formula & space group & functional & total magnetic moment per atom [μ_B/atom] \\
\hline
Sc2Ir3Al & P-3m1 & r²SCAN & 0.00 \\
PdGa$_2$ & Fm$\bar{3}$m, no. 225 & r²SCAN & 0.00 \\
ScRh$_2$Al & Fm$\bar{3}$m, no. 225 & r²SCAN & 0.00 \\
In$_2$Te$_2$Se & Cc, no. 9 & r²SCAN & 0.00 \\
NiPd2Te6 & P-3m1 & r2SCAN+rVV10 & 0.00 \\
Ca$_4$YO(BO$_3$)$_3$ & Cm, no. 8 & r²SCAN & 0.00 \\
Zr4RhCu & P4/mmm & r²SCAN & 0.00 \\
LuPtSn & Pnma, no. 62 & r²SCAN & 0.00 \\
ScGeS$_3$ & R$\bar{3}$, no. 148 & LDA & 0.00 \\
In$_2$S$_3$ & I4$_1$md, no. 109 & HSE06 & 0.00 \\
Na4O(O2) & P2/m & r²SCAN & 0.00 \\
IrAlSi & F$\bar{4}$3m, no. 216 & PBEsol & 0.00 \\